Calculated properties

GGA-PBEsol run on In4SnSb2Se (I-42m) (remark: without LO-TO splitting) finished: highest phonon wavenumber at q = 0 (without LO–TO splitting) = 183 cm^-1